Calculated properties

Q: What does HSE06 give for tetragonal LiAgPb2Te2F2 (space group P-4m2)?
A: The calculated bandgap is 1.55 eV.

Task: estimate the r²SCAN result for monoclinic Nb2SnO6 (space group C2/m) (remark: doubtful).
Answer: electron effective mass m* 0.96 m_0

Task: estimate the r2SCAN+rVV10 result for orthorhombic FeNiSnO4 (space group Imma).
Answer: degree of spin polarisation around E_F -94.17 % and maximum atom-resolved spin moment 3.345 μB

Q: What does r²SCAN give for Zr4TiC5 (space group C2/m)?
A: The unit-cell parameter a is 5.691 angstrom, the lattice constant b is 3.286 angstrom and the length of lattice vector c is 13.50 angstrom.

Q: What does PBEsol give for a Na_Pt center (site 3 of 3) in tetragonal Pt3Al (space group P4/mbm) (1 in 24) (remark: doubtful: a label or description may not fit the structure that was computed)?
A: The energy of substitution is 1.20 eV.

Q: What does vdW-DF3-opt1 give for a Si_Ti center in Ti2AlC MAX phase (space group P6_3/mmc) (1 in 16)?
A: The mean density of states in a window of roughly ±0.4 eV centred on E_F is 0.415 states/eV per atom.

Q: What does r²SCAN give for the (10-10) surface of Ti2Al (space group P-62m) (13.0 Å film)?
A: The average nearest-neighbor distance is 2.753 angstrom, the z_max − z_min of the slab's atomic positions is 11.65 angstrom and the shortest interatomic distance is 2.711 angstrom.

Q: What does HSE06 give for a Tl_Al center in tetragonal ScFe2Al4 (space group I4/mmm) (1 in 16)?
A: The mean density of states in a window of roughly ±0.4 eV centred on E_F is 0.378 states/eV per atom, the degree of spin polarisation around E_F is -16.18 %, the total spin moment per cell is 20.88 μB and the maximum atom-resolved spin moment is 2.930 μB.

Q: What does r²SCAN give for the (101) surface of tetragonal CuAl2Se4 (space group I-42m) (14.3 Å film)?
A: The mean density of states in a window of roughly ±0.2 eV centred on E_F is 0.700 states/eV per atom.

Q: What does HSE06 give for the (10-10) surface of rhombohedral Ni3Se2 (10.3 Å film)?
A: The WF is 5.20 eV.

Task: estimate the r²SCAN result for hexagonal TiCrAlC (space group P-6m2).
Answer: mean density of states in a window of roughly ±0.2 eV centred on E_F 0.677 states/eV per atom

Task: estimate the r²SCAN result for the (001) surface of monoclinic In6GaBi2 (space group C2/m) (7.9 Å film).
Answer: WF 3.78 eV

Task: estimate the MS0 result for the (001) surface of RbAuSeS2 (space group C2/c) (13.7 Å film).
Answer: ionization potential (IP) 5.18 eV

Q: What does r2SCAN+rVV10 give for a Cu_Ag center in rhombohedral Mg4Pt2Ag (space group R-3m) (1 in 4)?
A: The energy of substitution is 0.28 eV.

Q: What does PBEsol give for rhombohedral ScTi5Zn7 (space group R3m)?
A: The calculated density is 6.219 g/cm^3, the average nearest-neighbor distance is 2.599 angstrom, the unit-cell parameter a is 5.000 angstrom, the length of lattice vector c is 27.45 angstrom, the average nearest-neighbor distance around Sc (CN = 14) is 2.990 angstrom and the average nearest-neighbor distance around Ti (CN = 14) is 2.945 angstrom.

Task: estimate the PET-OMAD-S (machine-learned potential) result for tetragonal HfZr6N7 (space group I4/mmm).
Answer: ΔE_f -1.97 eV per atom